Crystal	Symmetry	Case	Method	Remark	Result
HgInAs	C2/m	uniaxial [001] strain of +1.2%	MACE-MPA-0 (machine-learned potential)	doubtful	energy relative to the unstrained cell 0.246 meV/atom; uniaxial stress, positive in tension 0.241 GPa
3R-LaCuO₂	-	under biaxial strain of +0.8% in the (101̄0) plane	r2SCAN	-	energy relative to the unstrained cell 1.374 meV/atom; mean in-plane stress, positive in tension 1.508 GPa